Simulation summary

| formula | space group | functional | remark | result |
|---|---|---|---|---|
| åkermanite-type Ba₂CoGe₂O₇ | - | the RPA on the spins' coupling (on r2SCAN+U's orbitals) | too small to rank the orders | RPA ferromagnetic stabilization energy -2 meV per magnetic atom |
| pyroxene-type FeGeO₃ | - | the RPA on the spins' coupling (on r2SCAN+U's orbitals) | too small to rank the orders | RPA ferromagnetic stabilization energy -2 meV per magnetic atom |
| Ruddlesden-Popper K₃Mn₂F₇ | - | the RPA on the spins' coupling (on r2SCAN+U's orbitals) | - | RPA ferromagnetic stabilization energy -23 meV per magnetic atom; superexchange interaction via one bridging anion in the random-phase approximation -4.5 meV |
| MnFeNb₄O₁₂ | P2₁2₁2, No. 18 | the RPA on the spins' coupling (on r2SCAN+U's orbitals) | too small to rank the orders | RPA ferromagnetic stabilization energy -2 meV per magnetic atom |
| CaMn₂F₆ | P4₂/mnm, No. 136 | the RPA on the spins' coupling (on r2SCAN+U's orbitals) | - | RPA ferromagnetic stabilization energy -10 meV per magnetic atom |
| CdCrO(PO₄) | C2/c, No. 15 | the RPA on the spins' coupling (on r2SCAN+U's orbitals) | - | RPA ferromagnetic stabilization energy -30 meV per magnetic atom; superexchange interaction via one bridging anion in the random-phase approximation -15.1 meV |
| CaCo₄(TeO₃)₄Cl₂ | C2/c, No. 15 | the RPA on the spins' coupling (on r2SCAN+U's orbitals) | too small to rank the orders | RPA ferromagnetic stabilization energy -4 meV per magnetic atom |
| KFe₄Si₃O₁₂ | P1, No. 1 | the RPA on the spins' coupling (on r2SCAN+U's orbitals) | - | RPA ferromagnetic stabilization energy -65 meV per magnetic atom |
| HoFeO3 | Pnma | the RPA on the spins' coupling (on r2SCAN+U's orbitals) | - | RPA ferromagnetic stabilization energy -182 meV per magnetic atom; superexchange interaction via one bridging anion in the random-phase approximation -30.3 meV |
| Fe₁₅O₁₆ | P1, No. 1 | the RPA on the spins' coupling (on r2SCAN+U's orbitals) | - | RPA ferromagnetic stabilization energy -53 meV per magnetic atom |
| NiS₃O₉ | Cc, No. 9 | the RPA on the spins' coupling (on r2SCAN+U's orbitals) | too small to rank the orders | RPA ferromagnetic stabilization energy -1 meV per magnetic atom |
| Ba₃CrO₅ | I4/mcm, No. 140 | the RPA on the spins' coupling (on r2SCAN+U's orbitals) | too small to rank the orders | RPA ferromagnetic stabilization energy -1 meV per magnetic atom |
| FeO | C2/m, No. 12 | the RPA on the spins' coupling (on r2SCAN+U's orbitals) | - | RPA ferromagnetic stabilization energy -60 meV per magnetic atom |